| compound | symmetry | theory | result |
|---|---|---|---|
| Rb2RhCl6 | Fm-3m | r2SCAN+rVV10 | Rh 4d contribution to N(EF) in states per eV per Rh atom 3.46; Cl 3p contribution to N(EF) in states per eV per Cl atom 0.51 |
| BaCu8P4 | I4/m, tetragonal | r2SCAN meta-GGA | Im ε_inter at ħω = 3 eV 14; Im ε_inter at ħω = 5 eV 6.9 |
| Ba2Cu2TeSeF2 | P4mm | r2SCAN meta-GGA | cell volume per atom 21.8 Å³/atom |
| Ba3Sr4Au4 | Immm, orthorhombic | r2SCAN meta-GGA | NN Sr–Au separation 3.26 Å; NN Ba–Au separation 3.51 Å |